First-principles data

According to one-shot HSE06 on r2SCAN+rVV10 orbitals and geometries, a 6-cation-layer (01$\bar{1}$1) free-standing slab of La$_2$O$_3$ in the hexagonal P-3m1 phase (1 oxygen each replaced by 2 chlorine on each side per 55 Å² cell, 2×1 in-plane supercell, Miller indices from a 3.9×3.9×6.1 Å cell) (remark: this method missed its lab check; the k-mesh can miss a band edge) has an ionisation energy (from the bulk band edge, mean of both faces) of 8.12 eV.
At the DD-PBE0 level, N on O's site in amorphous In-Ga-Zn oxide (In:Ga:Zn = 1:2:1) (at an O site originally bonded to Ga at 1.82 Å, Ga at 1.87 Å, In at 2.08 Å) (remark: a learned potential made the glass; not checked against measurements, and a related check on crystals missed; a single hole may be bound too weakly; one site in one model; includes a lasting rearrangement of the glass) shows a transition level below conduction band (+1/0) of 1.78 eV and a transition level above valence band (+1/0) of 2.03 eV.
According to harmonic transition-state theory on optB88-vdW//rev-vdW-DF2, the reaction Zr(CH3)2Cp2* + H* → Zr(CH3)2(Cp)* + CpH* on Si-terminated ZrSi2(021) (axes c < a < b) (remark: the same calculation in rev-vdW-DF2 missed its lab check on barriers; the saddle is only one stage's, and another may be higher; a much lower path may exist; DFT didn't follow the whole path) has a log10 of the forward rate constant in s⁻¹ (200 °C, per site at unit coverages) of -12.3, a log10 of the forward rate constant in s⁻¹ (300 °C, per site at unit coverages) of -7.9, a log10 of the forward rate constant in s⁻¹ (400 °C, per site at unit coverages) of -4.7 and a log10 of the backward rate constant in s⁻¹ (300 °C, per site at unit coverages) of -8.6.
According to LAK on r2SCAN geometries, an In atom (bonded to 6 O; 3.59 Å from the defect) at an O vacancy holding one H (charge +1; as H on metal; the missing O was bonded to 2 In and 1 Ga; nearest metals Ga at 1.9 Å, In at 2.7 Å, Ga at 3.0 Å, Ga at 3.2 Å and In at 3.2 Å) in amorphous In-Ga oxide (In:Ga = 1:2) (remark: such values missed their lab check, which had only other elements; a learned potential made the glass) has a quadrupole coupling C_Q of ¹¹⁵In of -185 MHz.
According to PBEsol on r2SCAN geometries, interstitial N (2.0 Å into the amorphous SiO2 from the electrode's outer plane; nearest its centre are N at 0.0 Å, Si at 1.7 Å and Ta at 1.8 Å) in a stack of TaN(001)/a-SiO$_2$/TaN(001) MIM structure with 4.0 added oxygen atoms per nm² (remark: atoms' shifts narrowly missed their lab check; one small model of the interface; atoms move off their sites) has an initial-state O 1s binding-energy shift caused by the defect (one atom 3.3 Å from the defect's centre) of 0.04 eV and an initial-state Si 2p binding-energy shift caused by the defect (one atom 3.4 Å from the defect's centre) of -0.29 eV.
At the rev-vdW-DF2 level, the reaction Ta(HCl)NCl3* → TaNCl3* + HCl* on N-terminated ε-TaN(10-11) (remark: this method missed its lab check; a reactant or product has no intact minimum) shows an activation barrier from the adsorbed reactant of 0.14 eV.
According to optB88-vdW//rev-vdW-DF2, the elementary step SiH$_3$CH$_3$* → CH$_3$* + SiH$_3$* over the Si termination of Mo$_3$Si(110) in the presence of preadsorbed iodine (5.9 atoms/nm²) (supercell area of 1.35 nm²) (remark: the same calculation in rev-vdW-DF2 missed its lab check on clean surfaces' barriers; the layer rearranges into a higher form than its reference, and a lower one may exist) has an activation barrier from the adsorbed reactant of 1.81 eV and an energy of the transition state relative to the gas-phase reactant of 1.51 eV.
At the CCSD(T)//ωB97X-D3(BJ) level, gaseous Al(CH2Ph)Cl2 (name: (benzyl)dichloroaluminium) (remark: not checked against measurements) shows an adiabatic electron affinity of 1.07 eV and an anion vertical detachment energy of 2.20 eV.